AlN(10-10), with one NH2 on each top Al and one H on each top N, band of the bend of NH bonded to three Al (the 2nd highest in wavenumber of 4 such; one mode per cell) at the reacting site after the step N-H* + HfCl4 → N-HfCl3* + HCl, 0.9 nm² cell / GGA-PBEsol (remark: not checked against measurements; the product may have lower forms; rough, from few k-points) / in-plane IR intensity per cell (x + y) 320 km/mol
dimerized Ge(100) slab (2×1 reconstruction, one terminal H per dimer atom), band of the rock of CH3 bonded to C (mixed with the rock of CH3 bonded to N; C-C stretch of CH3 bonded to C; the highest in wavenumber of 3 such; 2 modes per cell) at the reacting site after the step Ge-H* + Hf(NEtMe)4 → Ge-Hf(NEtMe)3* + HNEtMe, 1.3 nm² per periodic cell / GGA-PBEsol (remark: not checked against measurements; the product may have lower forms; rough, from few k-points) / in-plane IR intensity per cell (x + y) 7.3 km/mol
amorphous Ga-Zn mixed oxide with a molar Ga-to-Zn ratio of 1:5, O atom (bonded to 4 Zn; to 5 Zn without the defect; 3.14 Å from the defect) at interstitial H (charge +1; as a hydroxyl; nearest metals Zn at 2.3 Å, Zn at 2.3 Å, Zn at 2.4 Å, Zn at 2.6 Å and Zn at 2.9 Å) / LAK on r²SCAN geometries (remark: such values missed their lab check; a learned potential made the glass) / ¹⁷O quadrupolar coupling constant C_Q -2.65 MHz
monoclinic HfO2(-111) hydroxylated to 2.3 terminal OH/nm² and 2.3 bridging OH/nm², with 2.3 H2O/nm², reaction O-H* + WF6 → O-WF5* + HF (first ligand exchange), A_cell = 1.31 nm² / transition-state theory on HSE06-D3(BJ)//r²SCAN+rVV10 (remark: r2SCAN+rVV10 missed its lab check on barriers; a higher saddle may lie on the way; the products lie above the transition state) / lg(k/s⁻¹) for passage over the barrier from the adsorbed state at 100 °C -1.0 / lg(k/s⁻¹) for passage over the barrier from the adsorbed state at 200 °C 2.0 / lg(k/s⁻¹) for passage over the barrier from the adsorbed state at 300 °C 4.0 / lg(k/s⁻¹) for passage over the barrier from the adsorbed state at 400 °C 5.3